Computed values

PET-OMat-S+D3(BJ) (machine-learned potential) predicts that ordered Sn0.5GeSi1.5N4 in R-3m has a lowest Γ-point phonon frequency excluding acoustic modes (imaginary reported as negative) of 175.4 cm^-1, an average κ_L at 300 K of 34.73 W/(m K), a phonon thermal conductivity κ_ph in the plane normal to c at 300 K of 31.18 W/(m K), a c-axis κ_lat at 300 K of 41.84 W/(m K) and an average lattice thermal conductivity of the isotopically pure crystal at 300 K of 37.38 W/(m K).
hybrid DFT (HSE06) gives RhFeSrP2 in I-4m2 a lowest Γ-point phonon frequency excluding acoustic modes (imaginary reported as negative) of 104.7 cm^-1.
DFT (r2SCAN) gives CrNb3C4 in Pm-3m a lowest Γ-point phonon frequency excluding acoustic modes (imaginary reported as negative) of 194.7 cm^-1.
DFT (PBEsol) gives NbBiPb2O6 in P4/mmm a lowest Γ-point phonon frequency excluding acoustic modes (imaginary reported as negative) of -218.6 cm^-1.
DFT (PBEsol) gives hcp Fe (+1.5% biaxial strain parallel to (11-20)) a lowest Γ-point phonon frequency excluding acoustic modes (imaginary reported as negative) of 234.0 cm^-1.
DFT (r2SCAN) predicts that MgPt2Ni in Cmmm has a lowest Γ-point phonon frequency excluding acoustic modes (imaginary reported as negative) of 66.40 cm^-1.
DFT (PBEsol) gives SnCdCu2Se3Te in Cm (-1.5% biaxial strain parallel to (010)) a lowest Γ-point phonon frequency excluding acoustic modes (imaginary reported as negative) of 41.12 cm^-1.
HSE06+D3(BJ) gives GeBiTe2Se in C2 a lowest Γ-point phonon frequency excluding acoustic modes (imaginary reported as negative) of 21.14 cm^-1.
r²SCAN+D3(BJ) predicts that TaVCSe2 in P3m1 (+1.5% biaxial strain parallel to (11-20)) has a lowest Γ-point phonon frequency excluding acoustic modes (imaginary reported as negative) of 104.4 cm^-1.
r²SCAN+D3(BJ) predicts that InTe in P-3m1 has a lowest Γ-point phonon frequency excluding acoustic modes (imaginary reported as negative) of 34.31 cm^-1.
DFT (r2SCAN) gives InFrTe2 in P63/mmc a lowest Γ-point phonon frequency excluding acoustic modes (imaginary reported as negative) of 23.99 cm^-1.
DFT (r2SCAN) gives PbBaSO6 in P312 a lowest Γ-point phonon frequency excluding acoustic modes (imaginary reported as negative) of 69.18 cm^-1.
HSE12s predicts that MgBaB2O5 in C2 has a lowest Γ-point phonon frequency excluding acoustic modes (imaginary reported as negative) of 106.3 cm^-1.
PET-OMAD-S (machine-learned potential) gives SrPbHf2O6 in Imm2 a lowest Γ-point phonon frequency excluding acoustic modes (imaginary reported as negative) of 38.54 cm^-1.
DFT (r2SCAN) predicts that IrRh3 in Pm-3m (uniaxial [001] strain of +1.5%) has a lowest Γ-point phonon frequency excluding acoustic modes (imaginary reported as negative) of 149.1 cm^-1.
DFT (r2SCAN) gives RhAlLi2O4 in P2/m a lowest Γ-point phonon frequency excluding acoustic modes (imaginary reported as negative) of 165.2 cm^-1, an average high-frequency dielectric constant of 4.348 and a n_∞ (orientational average) of 2.085.